ZnBe3Mo4N8 (space group R3m)
functional: GGA-PBEsol
density: 6.70 g/cm³
energy above competing phases: 39 meV/atom

Sc2Si3 (space group Pmmn), no spin
functional: r²SCAN+rVV10
formation energy: -0.7 eV per atom

Sc$_{2}$Fe$_{2}$CoRu (space group C2/m), double counting: fixed, bands: r2scan, kelvin: 600
functional: r²SCAN+DMFT at 600 K with a fixed double counting
magnetic ions' share of the states at the poorer edge of the gap by DMFT, taken as 0 if there is no gap or a wide band sets it: 0.00 %

Ge$_{5}$OSe$_{4}$ (space group P2$_{1}$/c)
functional: r²SCAN+rVV10
density: 5.15 g/cm³
energy above competing phases: 72 meV/atom
cohesive energy: 3.80 eV/atom

Ti$_{3}$TcO$_{8}$ (space group C222)
functional: r2SCAN meta-GGA
largest atomic moment: 1.63 μB
magnetisation: 0.00 T
lead of parallel spins over the best other order: -32 meV per magnetic atom

Os3MnLi (space group C2/m, #12)
functional: r2SCAN meta-GGA
largest atomic moment: 3.76 μB
lead of parallel spins over the best other order: -210 meV per magnetic atom

CoGe$_{7}$ (space group R$\bar{3}$m)
functional: r2SCAN meta-GGA
volume: 19 Å³ per atom

BaCrMoTe$_{4}$ (space group Pnma)
functional: r2SCAN meta-GGA
net magnetic moment: 0.9 μB per atom

Fe$_{4}$CoNiPd$_{2}$Al$_{8}$ (space group P4/mmm)
functional: r²SCAN+rVV10
bulk modulus: 156 GPa

Y2Cu5Bi (space group Amm2)
functional: r2SCAN meta-GGA
formation energy: -0.4 eV per atom

ZrCoNi2P (space group Cmce)
functional: r²SCAN+rVV10
remark: the magnetic order is undecided
net magnetic moment: 0.1 μB per atom

CuZrNbO$_{5}$ (space group P2$_{1}$/c), spin polarization neglected
functional: r²SCAN+rVV10
formation energy: -2.7 eV per atom